Simulation summary

- V_O in amorphous In-Ga-Zn-O (In:Ga:Zn = 2:1:3 at. ratio), EF = EC, 27 sampled sites capable of trapping electrons: HSE06 (relaxed in HSE06) (remark: a learned potential made the glass; not checked against measurements) share of sites whose stable charge is +2 78 %, share of sites whose stable charge is 0 22 %
- α-cristobalite SiO2(101) with 4.9 single silanols per nm², N atom (in C6H18N3Si; bonded to 2 C and Si; one of 2 alike) of the adsorbed product of the step O-H* + SiH(NMe2)3 → O-Si(NMe2)3* + H2, coverage 0.61 per nm²: r2SCAN ΔSCF on r2SCAN+rVV10 geometries (remark: its lab check passed, but had no case like this; the product may have lower forms) core-level N 1s binding energy (from the vacuum level of the adsorbate-free surface, calibrated to one measured line) 403.98 eV
- ordered Ge0.25Si0.75 (space group P-4m2), Re_{Ge} defect, ordered phase of the alloy, optimal growth conditions for incorporation, chemical potentials of -1.16 eV (Re) and 0 eV (Ge) relative to their elemental references: r2SCAN with HSE06 band edges (remark: not checked against measurements) formation energy with Fermi level at valence band top (charge +1) 3.92 eV, formation energy with Fermi level at valence band top (charge 0) 3.90 eV, formation energy with Fermi level at valence band top (charge -1) 4.23 eV, formation energy with Fermi level in mid gap 3.77 eV
- CH3CH(CH3)NC(CH3)O on Cu(111): rev-vdW-DF2 (remark: this method missed its lab check) formation energy (against CH4(g), H2O(g), NH3(g) and H2(g)) 3.75 eV
- InGaZnO4 in the amorphous phase, O atom (neighbours Ga at 1.89 Å (which has 4 O), Zn at 2.04 Å (4 O), In at 2.19 Å (5 O), In at 2.36 Å (6 O)), quenched sample no. 1, free of defects: r2SCAN ΔSCF (remark: not checked against measurements; a learned potential made the glass) core-level O 1s binding-energy shift (relative to its element's mean in the defect-free film) 0.30 eV
- In-Ga-Zn oxide (amorphous, 1:3:6 metal atomic ratio), Zn atom (neighbours O at 1.82, 1.89 and 1.97 Å; nearest metal Ga at 2.81 Å; 2.3 Å from the defect) at an O vacancy (charge +2; the missing O was bonded to 4 Zn; nearest metals Zn at 2.2 Å, Zn at 2.3 Å, Zn at 2.5 Å, Zn at 2.6 Å and Zn at 2.7 Å): HSE06 on r2SCAN geometries (remark: such values missed their lab check; a learned potential made the glass) quadrupole coupling C_Q of ⁶⁷Zn 53.0 MHz, field-gradient asymmetry η 0.67
- Ni(iPr-amd)2 adsorbed on Al/Ni-terminated NiAl(110) precovered with 0.6 iPr-amd per nm², 1.64 nm² cell, iPr-amd: N,N'-diisopropylacetamidinate: rev-vdW-DF2 (remark: this method missed its lab check on clean surfaces; it binds differently on the clean surface) change in adsorption energy from the clean surface (positive if weaker) 0.98 eV
- TiSi2 thermal ALD with sequential TiI4 and SiH2I2 pulses on Si-terminated C54-type TiSi2(111), doses: 10 Pa for 2 s then 100 Pa for 10 s, with 5 s purges: a mean-field microkinetic model on rev-vdW-DF2 (worse than guessing on published processes) (remark: this model missed its lab check; saturation is unsure, as dense layers rebuild the surface; no growth of TiSi2; that may be false, as this functional puts deposition too far uphill) net Si growth per cycle (100 °C) 0.00 atoms/nm², net Ti growth per cycle (100 °C) 0.00 atoms/nm², net Si growth per cycle (200 °C) 0.00 atoms/nm², net Ti growth per cycle (200 °C) 0.00 atoms/nm², net Si growth per cycle (300 °C) 0.024 atoms/nm², net Ti growth per cycle (300 °C) 0.012 atoms/nm²
- the gas-phase dissociative ionization e⁻ + SiHCl2Br → SiHCl2 + Br⁺ + 2 e⁻: CCSD(T)//ωB97X-D3(BJ) (remark: not checked against measurements) thermochemical threshold energy at 0 K 15.63 eV
- Pca2_1 Hf0.5Zr0.5O2 (001) slab in vacuum (6 cation layers), polar axis: c, cation order: alternating Hf/Zr planes, substitution: 2 F for one O, substitutions per face: 1 per 26 Å² cell, face labels: by as-cut polarization: one-shot HSE06 on r2SCAN+rVV10 orbitals and geometries (remark: not checked against measurements; the film left that phase as it relaxed, and what it became depends on the search; the k-mesh can miss a band edge) ionisation energy (polarization's positive face) 8.51 eV, ionisation energy (polarization's negative face) 8.67 eV, electron affinity (polarization's positive face) 3.11 eV, electron affinity (polarization's negative face) 3.27 eV, calculated band gap (counting any surface states) 5.41 eV
- electron-induced heterolytic cleavage BF(OH)2 → B(OH)2⁺ + F⁻ in the gas phase: B2GP-PLYP-D3(BJ)//ωB97X-D3(BJ) (remark: not checked against measurements) thermochemical threshold energy at 0 K 10.56 eV
- the reaction Co(CO)3(NO)(g) + 3/2 Al(CH3)2Cl(g) → CoAl(s) + 1/2 AlCl3(g) + HCN(g) + 4 CO(g) + 2 H2(g) + CH4(g): ωB97M(2) with measured sublimation enthalpies and rev-vdW-DF2's formation energy of the solid (remark: the same calculation in ωB97M-V missed its lab check) reaction enthalpy at 298 K 2.58 eV
- Mo substituting for Al at the (101)[010] symmetric tilt grain boundary in θ-CuAl2, 1.08 solute atoms per nm²: LAK + Landauer transport (remark: the same calculation in r2SCAN missed its lab check on pure metals' clean boundaries; a lower structure of the clean boundary exists; may not be converged) specific resistance added to the clean boundary's 0.2 fΩ m², specific resistance 0.877 fΩ m², mean electron reflection probability 45.6 %, Landauer conductance per area 0.5204 ×10¹⁵ S/m²
- clean monoclinic ZrO2(-111) surface, Cl atom (bonded to 2 Zr of the surface) of reacted SiMe3Cl (split into C3H9Si (on O) and Cl (on Zr)), adsorbate coverage of 0.75 per nm²: PBEsol ΔSCF on r2SCAN+rVV10 geometries (remark: its lab check passed, but had no case like this; other products may be lower) core-level Cl 2p3/2 binding energy (from the vacuum level of the adsorbate-free surface, calibrated to one measured line) 203.22 eV
- In-Ga-Zn oxide (amorphous, 3:1:2 metal atomic ratio), Ga atom (neighbours O at 1.84, 1.85 and 1.89 Å; H at 1.55 Å; nearest metal Ga at 3.00 Å; 1.55 Å from the defect) at an O vacancy holding one H (charge -1; as H on metal; the missing O was bonded to 2 In and 1 Ga; nearest metals Ga at 1.8 Å, In at 2.2 Å, In at 2.4 Å, Ga at 3.4 Å and Zn at 3.5 Å): r2SCAN (remark: not checked against measurements; a learned potential made the glass; it may ionize in a larger cell; metals trap two of the electrons, and in HSE06 such forms are almost never as stable as charge +1; without the cell's charged background, about 0.2 eV higher per unit of positive charge; with the core hole its sign may differ) initial-state Ga 1s binding-energy shift (relative to its element's mean in the defect-free film) 0.15 eV, initial-state Ga 1s binding-energy shift (relative to the same atom without the defect) 0.07 eV
- Nb (space group Im-3m), Pt migration by the vacancy mechanism, path: the lowest for long-range travel, on Nb's site, paired with a vacancy of Nb: PBEsol (remark: an unconfirmed saddle; this method missed its lab check) migration volume (positive if pressure raises the barrier) 0.9 Å³
- YPd2Si2 (space group I4/mmm): TASK (remark: not checked against measurements) ballistic conductance per area (across the (001) plane) 0.819 ×10¹⁵ S/m², ballistic conductance per area (across the (100) plane) 0.560 ×10¹⁵ S/m², ballistic conductance per area (across the (110) plane) 0.542 ×10¹⁵ S/m², ballistic conductance per area (across the (101) plane) 0.620 ×10¹⁵ S/m², ballistic conductance per area (across the (111) plane) 0.565 ×10¹⁵ S/m², ballistic conductance per area (mean over all planes) 0.663 ×10¹⁵ S/m²
- In-Ga-Zn oxide (amorphous, 5:1:6 metal atomic ratio), O atom (of a hydroxyl; neighbours Zn at 2.08 Å (which has 4 O), Zn at 2.13 Å (5 O), Zn at 2.16 Å (5 O); H at 0.978 Å; 0.98 Å from the defect) at interstitial H (charge -1; as a hydroxyl; nearest metals Zn at 2.3 Å, Zn at 2.4 Å, Zn at 2.8 Å, Zn at 2.8 Å and In at 2.8 Å): r2SCAN (remark: not checked against measurements; a learned potential made the glass; it may ionize in a larger cell; metals trap two of the electrons, and in HSE06 such forms are almost never as stable as charge +1; includes a lasting rearrangement of the glass; without the cell's charged background, about 0.2 eV higher per unit of positive charge; with the core hole its sign may differ) initial-state O 1s binding-energy shift (relative to its element's mean in the defect-free film) 0.16 eV, initial-state O 1s binding-energy shift (relative to the same atom without the defect) -0.15 eV
- gaseous MoCl2(OMe), name: dichloro(methoxo)molybdenum: ωB97X-D3(BJ) Mo-Cl distance (center to ligand) 2.268 Å, Mo-O distance 1.841 Å, Cl-Mo-Cl angle 123 degrees, smallest Cl-Mo-O angle 118 degrees, largest Cl-Mo-O angle 119 degrees
- CO adsorbed on θ-TaN(0001) whose next N layer is fully replaced by NH, intact molecule, surface coverage 1.12 nm^-2: r2SCAN+rVV10 (remark: an idealized termination; a bond of the surface opens) net Bader charge on the adsorbate 0.85 e, work function change on adsorption 0.20 eV
- zinc-blende Si0.5Ge0.5, C_{Si}–V_{Si}, an ordered alloy, charge -1, spin 1/2, about Cs symmetry, nucleus: Ge with 3 Si at 2.42 to 2.45 Å, 3.38 Å from the atom with the most spin: r2SCAN on HSE06 geometries (remark: the ground state is unsure; may be spin-contaminated) net spin on the atom (in its Voronoi cell) 0.088 electrons
- clean Si(111)-(2×2) with adatoms, reaction Ge2H6(g) → GeH3* + GeH3* (dissociative adsorption; GeH3 goes to the Si rest atom and GeH3 to the Si adatom) at an adatom and the nearest rest atom (bare Si and bare Si), slab model with a 1.54 nm² lateral cell: r2SCAN+rVV10 zero-point correction to the activation barrier (from the adsorbed state) -0.02 eV, zero-point correction to the transition-state energy (relative to the separated reactants) -0.02 eV, zero-point correction to the adsorption energy before reaction 0.00 eV, zero-point correction to the reaction energy (from the separated reactants to the product) 0.04 eV
- gas-phase dissociation CoCl(tmeda)⁺ → CoCl + tmeda⁺, tmeda: tetramethylethylenediamine: ωB97M-V//ωB97X-D3(BJ) (remark: not checked against measurements; the double hybrid and the other functionals disagree) dissociation energy at 0 K 3.83 eV
- N dangling bond (backed by three Ga) with S in place of the N near the interface of Al2O3 on Al0.25Ga0.75N(0001), 1.2 Å from the Al2O3/N-face Al0.25Ga0.75N(000-1) interface (interface 2), on the Al0.25Ga0.75N side: HISS (remark: one site in one model; shallow levels aren't counted) stable charge across the gap of Al0.25Ga0.75N 0.00 e